gas-phase reaction In(iPr)Cl2 → InHCl2 + propene; ωB97M(2)//PBE0-D3(BJ) (remark: not checked against measurements); activation enthalpy at 298 K (one step): 206.4 kJ/mol
gas-phase reaction Hf(CH3O)3Cp + cyclo[CH2SiH2CH2SiH2] → Hf(CH2SiH2CH2SiH2OCH3)(CH3O)2Cp, second reactant: a molecular model of a carbosilane ring of two Si; surface modeled: a low-k organosilicate; PBE0-D3(BJ)//ωB97X-D3(BJ) (remark: not checked against measurements); activation enthalpy at 298 K (from separated reactants, singlet path): 41.6 kJ/mol
gas-phase reaction SeH(OiPr) → Se + iPrOH; r2SCAN-D4//PBE0-D3(BJ) (remark: not checked against measurements; the products need a change of spin); activation enthalpy at 298 K (one step): 152.9 kJ/mol
gas-phase reaction TiCl3(NHMe) → TiHCl3 + HN=CH2; CCSD(T)//PBE0-D3(BJ) (remark: not checked against measurements; the saddle lies below the separated products); activation enthalpy at 298 K (one step): 207.4 kJ/mol
gas-phase reaction InH2(NCO) → InH + HNCO; ωB97M(2)//PBE0-D3(BJ) (remark: not checked against measurements); activation enthalpy at 298 K (one step): 207.6 kJ/mol
gas-phase reaction W(OtBu)6 + NH3 → W(NH2)(OtBu)5 + tBuOH; PBE0-D3(BJ) (remark: not checked against measurements; the barrier from the reactants' complex may be much higher); activation enthalpy at 298 K (one step, from separated reactants): 187.7 kJ/mol; activation entropy at 298 K and 1 bar (one step, from separated reactants): -194 J/(mol K)
gas-phase reaction MoCpMe(CO)3 + H2 → MoCpH(CO)3 + CH4; CCSD(T)//PBE0-D3(BJ) (remark: not checked against measurements; oxidative addition wasn't searched); activation enthalpy at 298 K (one step, from separated reactants): 201.8 kJ/mol
gas-phase reaction Cu(thd)2 + HF → CuF(thd) + Hthd, thd: 2,2,6,6-tetramethyl-3,5-heptanedionato; ωB97M(2)//ωB97M-V (remark: not checked against measurements; the saddle lies below the separated products; the barrier from the reactants' complex may be much higher); activation enthalpy at 298 K (one step, from separated reactants): 16.4 kJ/mol